DFT results

crystal & space group & functional & result \\
\hline
Pd$_6$Pt$_3$Ga & P2$_1$/m, No. 11 & DFT-r2SCAN & electrons per atom (filled shells, Ga 4p) 2.0; band centre from the Fermi level (filled shells, Ga 4p) -4.06 eV \\
Ag$_2$GeSiTe$_4$ & Fmm2, No. 42 & r²SCAN+rVV10 & nearest neighbours (Si–Te) 2.50 Å; nearest neighbours (Ag–Te) 2.77 Å; nearest neighbours (Ge–Te) 2.80 Å \\